At the PET-OMAD-S (machine-learned potential) level, AgGaSe2 [P42/m] shows an elastic constant C11 of 15.19 GPa, an elastic constant C12 of 1.20 GPa, an elastic constant C13 of 3.94 GPa, an elastic constant C33 of 40.38 GPa and an elastic constant C44 of -1.60 GPa.
At the HSE06 level, tetragonal GdScCu₂O₂Te₂ [#99] shows an elastic constant C11 of 165.3 GPa, an elastic constant C12 of 46.58 GPa, an elastic constant C13 of 49.42 GPa, an elastic constant C33 of 116.8 GPa, an elastic constant C44 of -6.96 GPa and a largest spin moment on one atom of 6.938 μB.
According to PBEsol, trigonal MgSr₂Sb₂ (magnesium strontium antimonide) [#164] (remark: doubtful: the cell is unstable against strain in DFT) has an elastic constant C11 of 39.53 GPa, an elastic constant C12 of 44.04 GPa, an elastic constant C13 of 17.40 GPa, an elastic constant C33 of 65.28 GPa and an elastic constant C44 of 16.95 GPa.
At the PET-MAD-S 1.6 (machine-learned potential) level, Rb2Na2HgAs2 [R-3m] shows an elastic constant C11 of 26.35 GPa, an elastic constant C12 of 7.88 GPa, an elastic constant C13 of 9.33 GPa, an elastic constant C33 of 39.12 GPa and an elastic constant C44 of -1.34 GPa.
At the SevenNet-0 (machine-learned potential) level, HfNiRhIn [F-43m] shows an elastic constant C11 of 145.9 GPa, an elastic constant C12 of 153.7 GPa and an elastic constant C44 of 44.86 GPa.
According to SevenNet-l3i5 (machine-learned potential), ZrTaGa [P4/nmm] has an elastic constant C11 of 125.1 GPa, an elastic constant C12 of 128.2 GPa, an elastic constant C13 of 92.71 GPa, an elastic constant C33 of 255.0 GPa and an elastic constant C44 of 45.75 GPa.
According to SevenNet-0 (machine-learned potential), cubic FePdRhGe (iron palladium rhodium germanide) [#216] (remark: doubtful: the cell is unstable against strain in DFT) has an elastic constant C11 of 151.8 GPa, an elastic constant C12 of 170.8 GPa and an elastic constant C44 of -37.83 GPa.
According to SevenNet-l3i5 (machine-learned potential), Sr2InRh3O8 [R3m] has an elastic constant C11 of 163.6 GPa, an elastic constant C12 of 113.2 GPa, an elastic constant C13 of 58.77 GPa, an elastic constant C33 of 145.6 GPa and an elastic constant C44 of -3.31 GPa.
According to PBEsol, Ru2SiGe3 [P3m1] (remark: doubtful: the cell is unstable against strain in DFT) has an elastic constant C11 of 185.4 GPa, an elastic constant C12 of 126.8 GPa, an elastic constant C13 of 65.52 GPa, an elastic constant C33 of 121.4 GPa and an elastic constant C44 of -71.92 GPa.
According to PBEsol, trigonal Pt₂CdB (platinum cadmium boride) [#164] (remark: doubtful: the cell is unstable against strain in DFT) has an elastic constant C11 of 147.1 GPa, an elastic constant C12 of 170.2 GPa, an elastic constant C13 of 151.3 GPa, an elastic constant C33 of 270.8 GPa and an elastic constant C44 of 39.49 GPa.
At the PBEsol level, tetragonal Pt-Rh-Ti compound PtRh₄Ti₅ [#123] (remark: doubtful: the cell is unstable against strain in DFT) shows an elastic constant C11 of 204.6 GPa, an elastic constant C12 of 258.0 GPa, an elastic constant C13 of 152.1 GPa, an elastic constant C33 of 333.3 GPa and an elastic constant C44 of 60.24 GPa.
According to PBEsol, YNbSe4 [I41/a] (remark: doubtful: the cell is unstable against strain in DFT) has an elastic constant C11 of 86.49 GPa, an elastic constant C12 of 62.99 GPa, an elastic constant C13 of 42.07 GPa, an elastic constant C33 of 75.20 GPa and an elastic constant C44 of -1.19 GPa.
According to MACE-MPA-0 (machine-learned potential), rhombohedral ZrSi₃CGe₃ [#160] has an elastic constant C11 of 126.4 GPa, an elastic constant C12 of 68.35 GPa, an elastic constant C13 of 55.82 GPa, an elastic constant C33 of 130.3 GPa and an elastic constant C44 of -0.81 GPa.
According to SevenNet-0 (machine-learned potential), Ba3OTe2 [P-3m1] (remark: doubtful: the cell is unstable against strain in DFT) has an elastic constant C11 of 6.20 GPa, an elastic constant C12 of 70.39 GPa, an elastic constant C13 of 25.51 GPa, an elastic constant C33 of 59.18 GPa and an elastic constant C44 of 8.72 GPa.
At the PBEsol level, hexagonal CoAl₂Si (cobalt aluminum silicide) [#194] (remark: doubtful: the cell is unstable against strain in DFT) shows an elastic constant C11 of 165.6 GPa, an elastic constant C12 of 192.5 GPa, an elastic constant C13 of 79.09 GPa, an elastic constant C33 of 257.3 GPa and an elastic constant C44 of 70.96 GPa.
At the HSE12s level, tetragonal ordered W₁.₅Mo₀.₅Ru [#123] (remark: doubtful: the cell is unstable against strain in DFT) shows an elastic constant C11 of 313.2 GPa, an elastic constant C12 of 388.5 GPa, an elastic constant C13 of 270.7 GPa, an elastic constant C33 of 465.6 GPa and an elastic constant C44 of 161.9 GPa.
According to MACE-MPA-0 (machine-learned potential), Zn7Sb [P-6m2] has an elastic constant C11 of 62.44 GPa, an elastic constant C12 of 53.44 GPa, an elastic constant C13 of 48.92 GPa, an elastic constant C33 of 99.95 GPa and an elastic constant C44 of 0.27 GPa.
At the PBEsol level, rhombohedral GaSbO₃ [#160] (remark: doubtful: the cell is unstable against strain in DFT) shows an elastic constant C11 of 215.7 GPa, an elastic constant C12 of 106.2 GPa, an elastic constant C13 of 26.43 GPa, an elastic constant C33 of 159.5 GPa and an elastic constant C44 of 11.52 GPa.
At the r2SCAN level, rhombohedral Ba₂SrRuSe₆ (barium strontium ruthenium selenide) [#148] (remark: doubtful) shows an elastic constant C11 of 64.69 GPa, an elastic constant C12 of 44.04 GPa, an elastic constant C13 of 28.01 GPa, an elastic constant C33 of 36.19 GPa and an elastic constant C44 of 5.68 GPa.
At the PBEsol level, rhombohedral InB₃N₃P [#160] (remark: doubtful: the cell is unstable against strain in DFT) shows an elastic constant C11 of 212.4 GPa, an elastic constant C12 of 230.0 GPa, an elastic constant C13 of 83.11 GPa, an elastic constant C33 of 578.9 GPa and an elastic constant C44 of 83.44 GPa.
According to MACE-MPA-0 (machine-learned potential), trigonal HfV₃Si₂C₆ [#156] has an elastic constant C11 of 268.9 GPa, an elastic constant C12 of 142.1 GPa, an elastic constant C13 of 109.3 GPa, an elastic constant C33 of 251.2 GPa and an elastic constant C44 of -35.14 GPa.
According to PET-OMAD-S (machine-learned potential), rhombohedral Ga₄AlN₄Sb [#160] has an elastic constant C11 of 233.2 GPa, an elastic constant C12 of 102.8 GPa, an elastic constant C13 of 32.20 GPa, an elastic constant C33 of 142.7 GPa and an elastic constant C44 of -52.30 GPa.
At the PET-OMAD-S (machine-learned potential) level, AgCuSn [I4mm] shows an elastic constant C11 of 80.60 GPa, an elastic constant C12 of 91.74 GPa, an elastic constant C13 of 85.00 GPa, an elastic constant C33 of 158.5 GPa and an elastic constant C44 of 24.97 GPa.
At the SevenNet-0 (machine-learned potential) level, tetragonal AuTaF₆ (gold tantalum fluoride) [#132] (remark: doubtful: the cell is unstable against strain in DFT) shows an elastic constant C11 of 68.70 GPa, an elastic constant C12 of 52.65 GPa, an elastic constant C13 of 40.25 GPa, an elastic constant C33 of 57.47 GPa and an elastic constant C44 of -7.49 GPa.
At the vdW-DF3-opt2 level, tetragonal BaMgO₂ (barium magnesium oxide) [#129] (remark: doubtful: the cell is unstable against strain in DFT) shows an elastic constant C11 of 111.0 GPa, an elastic constant C12 of 161.7 GPa, an elastic constant C13 of 40.41 GPa, an elastic constant C33 of 172.0 GPa and an elastic constant C44 of 40.07 GPa.
According to PBEsol, trigonal NaInS₂ (sodium indium sulfide) [#156] (remark: doubtful: the cell is unstable against strain in DFT) has an elastic constant C11 of 84.97 GPa, an elastic constant C12 of 36.32 GPa, an elastic constant C13 of 25.75 GPa, an elastic constant C33 of 93.61 GPa and an elastic constant C44 of -8.08 GPa.
According to EAM (force field), tetragonal Zr-Ni-Pd compound Zr₄NiPd [#97] has an elastic constant C11 of 128.4 GPa, an elastic constant C12 of 130.2 GPa, an elastic constant C13 of 102.2 GPa, an elastic constant C33 of 160.3 GPa and an elastic constant C44 of 38.16 GPa.
At the PET-OMat-S (machine-learned potential) level, rhombohedral Ca-La-Au compound CaLa₂Au [#166] shows an elastic constant C11 of 25.25 GPa, an elastic constant C12 of 7.32 GPa, an elastic constant C13 of 17.27 GPa, an elastic constant C33 of 40.21 GPa and an elastic constant C44 of 10.85 GPa.
According to MACE-MPA-0 (machine-learned potential), rhombohedral AuInTe₂ (gold indium telluride) [#160] has an elastic constant C11 of 72.62 GPa, an elastic constant C12 of 49.10 GPa, an elastic constant C13 of 11.56 GPa, an elastic constant C33 of 32.50 GPa and an elastic constant C44 of -2.20 GPa.
According to PET-OMat-S (machine-learned potential), EuAgSn3 [I4mm] has an elastic constant C11 of 44.70 GPa, an elastic constant C12 of 55.89 GPa, an elastic constant C13 of 37.13 GPa, an elastic constant C33 of 65.14 GPa and an elastic constant C44 of -0.38 GPa.
At the HSE06 level, tetragonal Ag-Cu-Sn compound AgCuSn₂ [#123] shows an elastic constant C11 of 101.9 GPa, an elastic constant C12 of 51.33 GPa, an elastic constant C13 of 52.62 GPa, an elastic constant C33 of 98.11 GPa and an elastic constant C44 of -7.42 GPa.
According to PET-MAD-S 1.6 (machine-learned potential), trigonal Mo₆N (molybdenum nitride) [#162] has an elastic constant C11 of 253.9 GPa, an elastic constant C12 of 259.7 GPa, an elastic constant C13 of 159.3 GPa, an elastic constant C33 of 310.6 GPa and an elastic constant C44 of -7.96 GPa.